Calculated properties

GeSi$_{2}$C$_{3}$ in P3m1, on the lattice of SnSi2C3
functional: optB88-vdW
computed lowest direct bandgap: 3.174 eV

ZB GaAs
functional: GW (G0W0@PBEsol)
computed electronic band gap: 1.18 eV
experimental value: band gap = 1.4 eV (zincblende)